First-principles data

compound & system & theory & remark & result \\
\hline
Ti at the coincidence interface of Ir(111) with bcc Ta(110) & most stable site, one solute atom per 0.77 nm², matched at 6:5 surface cells, rotated by 19.5°, Ta strained by 0.8% and -1.3% & r2SCAN meta-GGA & an idealized interface, with no sites tried inside the Ta & d$_{min}$(Ti-Ir) at the Ti solute 2.64 angstrom; q$_{Bader}$ of the Ti solute 1.61 e; atomic magnetic moment of the Ti solute, Hirshfeld partitioning 0.00 Bohr magnetons; atomic volume of the Ti solute (Voronoi) 14.1 Å3 \\
reaction Sc(N(CH3)2)3(g) + 3/2 Si2Cl6(g) → ScSi(s) + 2 SiCl4(g) + 3 CH3NCH2(g) + H2(g) + HCl(g) & - & RPBE//rev-vdW-DF2 & this method missed its lab check, putting depositions too far uphill & ΔE$_{elec}$ of reaction 2.93 eV; Gibbs free energy change at 200 °C for gaseous reactants and products each at 1 bar -0.45 eV; Gibbs free energy change at 300 °C for gaseous reactants and products each at 1 bar -1.04 eV; Gibbs free energy change at 400 °C for gaseous reactants and products each at 1 bar -1.64 eV \\
amorphous InGaZnO$_4$ surface at a coverage of 6.9 OH per nm² & In atom (bonded to 3 C, and to O of the surface) of intact adsorbed (3-dimethylaminopropyl)dimethylindium, coverage 0.86 per nm² & r²SCAN ΔSCF on r²SCAN+rVV10 geometries & its lab check passed, but had no case like this; one small patch, and a learned potential made the glass; the surface is metastable, as it has a lower form; partly dissociated, with a bond stretched by over 18%; a bond of the surface opens & In 3d5/2 binding energy shift relative to the substrate peak -0.43 eV; initial-state contribution to the In 3d5/2 core-level shift relative to the substrate peak -0.62 eV; core-hole screening contribution to the In 3d5/2 BE shift relative to the substrate signal 0.19 eV \\
monoclinic Ga$_2$O$_3$ & As-on-Ga substitution, charge +1, spin 1/2, on the Ga site with 4 O at a mean 1.84 Å, about Cs symmetry, nucleus: As with 4 O at 1.77 to 1.92 Å, part of the defect and with the most spin & DD-PBE0 on HSE06 geometries & this charge is never the stable one; the isotropic part lacks core polarization & ⁷⁵As isotropic hyperfine coupling constant a$_{iso}$ 4826 MHz; axial component T of the As-75 hyperfine tensor (A∥ = a$_{iso}$ + 2T) 61.0 MHz \\
ceria (CeO$_2$) & P interstitial defect & r²SCAN with HSE06 band edges & a lower state may be missing; such peaks were too low in GaN & vertical emission energy for radiative hole capture by the +1 state 2.13 eV \\
F on O's site in amorphous In-Ga-Zn oxide (In:Ga:Zn = 2:1:2) & at an O site originally bonded to Zn at 2.01 Å, In at 2.08 Å, In at 2.19 Å, In at 2.24 Å & HSE06 (relaxed in HSE06) & a learned potential made the glass; not checked against measurements; one site in one model & Fermi level, counted upwards from the conduction band minimum, at which the ion takes two electrons and parts into a neutral O vacancy and a distant ion (charge +1) 0.52 eV \\
Ge dangling bond backed by two Si and one Ge near the interface of SiO$_2$ on relaxed Si$_{0.5}$Ge$_{0.5}$(001) & 0.5 Å into the Si0.5Ge0.5 from interface 2, total charge +1, reaction: Ge-H + H in a bond of the channel → bare Ge + H2 & HISS & one path at one site in one model; the reactants have a lower arrangement; the same calculation in HSE06 missed its lab check & initial-state energy relative to an isolated neutral dangling bond, gas-phase H$_2$ and a hole at the valence-band maximum of Si$_{0.5}$Ge$_{0.5}$ -0.50 eV \\
N dangling bond, backed by two Si, with its N atom replaced by Se, near the Si(001)/Si$_2$N$_2$O interface & 0.4 Å into the amorphous Si2N2O from interface 1 & r2SCAN meta-GGA & one site in one model; one charge is only metastable; the same calculation in HSE06 missed its lab check & energy of the +1/0 charge transition level above the valence-band maximum of silicon -0.38 eV \\